Computed values

We ran OFR2 on a Pt-on-Si substitution (Pt_Si) in fluorite-type NiSi₂ (on 1 of 32 sublattice sites) (remark: doubtful) and found that its DOS near E_F (about ±0.4 eV) is 0.264 states/eV per atom.

When the (101) surface of Ta5RhPt4 in P4/mmm (5.5 Å film) is calculated with PBEsol, the WF is 4.72 eV.